Calculated properties

crystal & system & theory & remark & Fermi level above the amorphous HfO2 VBM at which charge states 0 and -1 have equal formation energy [eV] & Fermi level above the amorphous HfO2 VBM at which charge states -1 and -2 have equal formation energy [eV] \\
\hline
vacant O site near the boundary between non-crystalline HfO2 and non-crystalline SiO2 & 0.3 Å into the amorphous HfO2 from interface 1 & HISS & one site in one model; the glass itself may hold the carrier; the same calculation in HSE06 missed its lab check & 5.57 & 5.71 \\